With DD-PBE0 on HSE06 geometries, we obtain for a complex of H in an interstitial position and Ag on the Zn site (H_i–Ag_Zn) in ZnO (charge +1, spin 1/2, about Cs symmetry, nucleus: Ag with 3 O at 2.02 to 2.17 Å and 1 H at 2.05 Å, part of the defect and with the most spin) (remark: transition-metal guests' couplings missed their lab check; sensitive to the k-mesh; the orbital term is left out, and may be large) an isotropic ¹⁰⁷Ag hyperfine coupling a of 9.61 MHz and an axial ¹⁰⁷Ag hyperfine coupling b (A∥ = a + 2b) of 25.1 MHz.